DFT results

When Ag$_2$SiTe$_3$ (space group Cc, No. 9) is calculated with r2SCAN+rVV10, the ratio of bulk to shear moduli (K/G) is 3.22, the longitudinal sound velocity v$_L$ is 3.04 km s⁻¹, the transverse acoustic velocity is 1.43 km s⁻¹, the average sound speed v$_{avg}$ is 1.61 km s⁻¹, the θ$_D$ is 154 K and the lower limit of lattice thermal conductivity is 0.34 W m-1 K-1.

We ran DFT-r2SCAN on the zinc indium oxide Zn$_2$In$_2$O$_5$ (space group R3m, No. 160) and found that its ratio of bulk to shear moduli (K/G) is 3.23, its longitudinal sound velocity v$_L$ is 5.87 km s⁻¹, its transverse acoustic velocity is 2.75 km s⁻¹, its average sound speed v$_{avg}$ is 3.10 km s⁻¹, its θ$_D$ is 393 K and its lower limit of lattice thermal conductivity is 1.2 W m-1 K-1.

When intermetallic Sr$_2$IrPtIn$_4$ (space group Amm2, No. 38) is calculated with DFT-r2SCAN (remark: metallic, and in good metals electrons carry most of the heat), the ratio of bulk to shear moduli (K/G) is 1.97, the longitudinal sound velocity v$_L$ is 3.41 km s⁻¹, the transverse acoustic velocity is 1.88 km s⁻¹, the average sound speed v$_{avg}$ is 2.09 km s⁻¹, the θ$_D$ is 215 K and the lower limit of lattice thermal conductivity is 0.47 W m-1 K-1.

When intermetallic TiAu$_4$Zn$_5$ (space group P4/mmm, No. 123) is calculated with DFT-r2SCAN (remark: metallic, and in good metals electrons carry most of the heat), the ratio of bulk to shear moduli (K/G) is 4.01, the longitudinal sound velocity v$_L$ is 3.76 km s⁻¹, the transverse acoustic velocity is 1.63 km s⁻¹, the average sound speed v$_{avg}$ is 1.84 km s⁻¹, the θ$_D$ is 219 K and the lower limit of lattice thermal conductivity is 0.62 W m-1 K-1.

When the yttrium gold silicide Y$_2$Au$_2$Si$_3$ (space group Cmcm, No. 63) is calculated with DFT-r2SCAN (remark: metallic, and in good metals electrons carry most of the heat), the ratio of bulk to shear moduli (K/G) is 2.04, the longitudinal sound velocity v$_L$ is 4.83 km s⁻¹, the transverse acoustic velocity is 2.63 km s⁻¹, the average sound speed v$_{avg}$ is 2.93 km s⁻¹, the θ$_D$ is 327 K and the lower limit of lattice thermal conductivity is 0.79 W m-1 K-1.

We ran DFT-r2SCAN on ErVO4 (space group I41/a) and found that its ratio of bulk to shear moduli (K/G) is 2.44, its longitudinal sound velocity v$_L$ is 6.13 km s⁻¹, its transverse acoustic velocity is 3.16 km s⁻¹, its average sound speed v$_{avg}$ is 3.54 km s⁻¹, its θ$_D$ is 467 K and its lower limit of lattice thermal conductivity is 1.4 W m-1 K-1.

When intermetallic CaPd$_4$Zn$_2$Al (space group R-3m, No. 166) is calculated with DFT-r2SCAN (remark: metallic, and in good metals electrons carry most of the heat), the ratio of bulk to shear moduli (K/G) is 3.35, the longitudinal sound velocity v$_L$ is 3.76 km s⁻¹, the transverse acoustic velocity is 1.74 km s⁻¹, the average sound speed v$_{avg}$ is 1.96 km s⁻¹, the θ$_D$ is 229 K and the lower limit of lattice thermal conductivity is 0.62 W m-1 K-1.

We ran DFT-r2SCAN on intermetallic La$_3$Cu$_4$Au$_2$ (space group C2/m, No. 12) (remark: metallic, and in good metals electrons carry most of the heat) and found that its ratio of bulk to shear moduli (K/G) is 4.16, its longitudinal sound velocity v$_L$ is 3.39 km s⁻¹, its transverse acoustic velocity is 1.45 km s⁻¹, its average sound speed v$_{avg}$ is 1.64 km s⁻¹, its θ$_D$ is 174 K and its lower limit of lattice thermal conductivity is 0.45 W m-1 K-1.

When MnSc2TiO6 (space group P21/c) is calculated with r2SCAN+U, the ratio of bulk to shear moduli (K/G) is 1.63, the longitudinal sound velocity v$_L$ is 7.15 km s⁻¹, the transverse acoustic velocity is 4.15 km s⁻¹, the average sound speed v$_{avg}$ is 4.61 km s⁻¹, the θ$_D$ is 620 K and the lower limit of lattice thermal conductivity is 1.8 W m-1 K-1.

When the rhodium hafnium silicide Rh$_2$HfSi (space group Cmcm, No. 63) is calculated with DFT-r2SCAN (remark: metallic, and in good metals electrons carry most of the heat), the ratio of bulk to shear moduli (K/G) is 3.21, the longitudinal sound velocity v$_L$ is 5.22 km s⁻¹, the transverse acoustic velocity is 2.45 km s⁻¹, the average sound speed v$_{avg}$ is 2.76 km s⁻¹, the θ$_D$ is 332 K and the lower limit of lattice thermal conductivity is 0.92 W m-1 K-1.

When the molybdenum iron gallium nitride MoFe$_2$GaN (space group P4/mmm, No. 123) is calculated with DFT-r2SCAN (remark: metallic, and in good metals electrons carry most of the heat), the ratio of bulk to shear moduli (K/G) is 1.93, the longitudinal sound velocity v$_L$ is 6.64 km s⁻¹, the transverse acoustic velocity is 3.67 km s⁻¹, the average sound speed v$_{avg}$ is 4.09 km s⁻¹, the θ$_D$ is 534 K and the lower limit of lattice thermal conductivity is 1.5 W m-1 K-1.

We ran DFT-r2SCAN on La6N5S (space group C2/m) (remark: metallic, and in good metals electrons carry most of the heat) and found that its ratio of bulk to shear moduli (K/G) is 2.00, its longitudinal sound velocity v$_L$ is 5.47 km s⁻¹, its transverse acoustic velocity is 3.00 km s⁻¹, its average sound speed v$_{avg}$ is 3.34 km s⁻¹, its θ$_D$ is 368 K and its lower limit of lattice thermal conductivity is 0.87 W m-1 K-1.

We ran r2SCAN+U on MnCrAsO$_6$ (space group P4$_2$nm, No. 102) and found that its ratio of bulk to shear moduli (K/G) is 1.85, its longitudinal sound velocity v$_L$ is 8.74 km s⁻¹, its transverse acoustic velocity is 4.90 km s⁻¹, its average sound speed v$_{avg}$ is 5.45 km s⁻¹, its θ$_D$ is 769 K and its lower limit of lattice thermal conductivity is 2.3 W m-1 K-1.

We ran DFT-r2SCAN on La2Fe2GeSi (space group P4mm) (remark: metallic, and in good metals electrons carry most of the heat) and found that its ratio of bulk to shear moduli (K/G) is 2.18, its longitudinal sound velocity v$_L$ is 4.08 km s⁻¹, its transverse acoustic velocity is 2.18 km s⁻¹, its average sound speed v$_{avg}$ is 2.43 km s⁻¹, its θ$_D$ is 262 K and its lower limit of lattice thermal conductivity is 0.61 W m-1 K-1.

When orthorhombic DyPdAl is calculated with DFT-r2SCAN (remark: metallic, and in good metals electrons carry most of the heat), the ratio of bulk to shear moduli (K/G) is 2.99, the longitudinal sound velocity v$_L$ is 4.27 km s⁻¹, the transverse acoustic velocity is 2.05 km s⁻¹, the average sound speed v$_{avg}$ is 2.31 km s⁻¹, the θ$_D$ is 255 K and the lower limit of lattice thermal conductivity is 0.64 W m-1 K-1.

When Bi2FeTiO6 (space group P1) is calculated with r2SCAN+U, the ratio of bulk to shear moduli (K/G) is 2.67, the longitudinal sound velocity v$_L$ is 4.12 km s⁻¹, the transverse acoustic velocity is 2.06 km s⁻¹, the average sound speed v$_{avg}$ is 2.31 km s⁻¹, the θ$_D$ is 293 K and the lower limit of lattice thermal conductivity is 0.83 W m-1 K-1.